Simulation summary

Compound & Symmetry & System & Method & Remark & Electron affinity [eV] \\
\hline
fergusonite GdNbO₄ (010) surface & - & d_slab = 16.5 Å & r²SCAN & - & 3.47 \\
Li2BaGeO4 & I-42m & (100) surface, 13.4 Å film & HISS+SOC & - & 2.22 \\
Pb₃SeTe₂ (100) surface & Pmmn & d_slab = 8.9 Å & v2-sregTM & - & 3.77 \\
Na₂TlPS₄ (100) surface & I4̄2m & d_slab = 7.0 Å & SOGGA & - & 3.22 \\
AgInTe₂ (010) surface & Pna2₁ & d_slab = 9.1 Å & r2SCAN+D3(BJ)-ATM & - & 3.89 \\
RbIn₄I₅ & - & film, in (100) orientation,, thickness ≈ 11 Å, indexed as {310} in the underlying cubic cell & HSE & - & 2.41 \\
SrS₃ (010) surface & Aea2 & d_slab = 16.1 Å & HISS & - & 3.21 \\
Mg₂CdHgSe₄ (112̄0) surface & P3m1 & d_slab = 8.6 Å & N12 & - & 3.90 \\
AgCoCl3 & Cmc21 & sheet, 1 layer & HISS & not the ground state & 3.72 \\
SbP5 & P21/m & (001) surface, 10.8 Å film & SG4 & - & 4.60 \\
Rb2AuCuTe2 & C2/m & (010) surface, 8.1 Å film & GGA-PBEsol & - & 3.09 \\
K₂CuNbSe₄ (010) surface & Fddd & d_slab = 10.0 Å & GGA-PBEsol & - & 3.70 \\
MgVO₃ (010) surface & Cmcm & d_slab = 15.2 Å & HSE & - & 3.07 \\
PbSnS₂ (010) surface & C2/m & d_slab = 4.1 Å & r²SCAN & - & 3.20 \\
BaGeP₂ (110) surface & I4̄2d & d_slab = 15.2 Å & GGA-PBEsol & - & 3.11 \\
ordered GaP₀.₇₅Sb₀.₂₅ (100) surface & I4̄2m & d_slab = 11.2 Å & r²SCAN & - & 4.56 \\
Cs2PaF7 & C2/c & (001) surface, 7.0 Å film & HSE & - & 2.35 \\
Ca₂MgAsSb (100) surface & Cmc2₁ & d_slab = 4.4 Å & MS0 & - & 2.74 \\
In₇GaSe₅S₃ & Pm & two-dimensional structure, number of layers: 1 & BEEF-vdW & doubtful & 4.56 \\
Ga₂AlNAs₂ (010) surface & Cm & d_slab = 3.7 Å & GGA-PBEsol & - & 3.62 \\
RuTlF6 & R-3m & (11-20) surface, 7.7 Å film & r²SCAN & - & 6.74 \\
CuGeO₃ & - & neutral germanium vacancy (VGe) in a sheet, calculated in a cell of 30 atoms & GGA-PBEsol & not the ground state; doubtful & 6.49 \\
C₂N₂H₅Cl & Cmc2₁ & two-dimensional structure, number of layers: 1 & TASK & doubtful & 1.78 \\
InAlSe2 & Cc & (010) surface, 4.3 Å film & GGA-PBEsol & - & 3.47 \\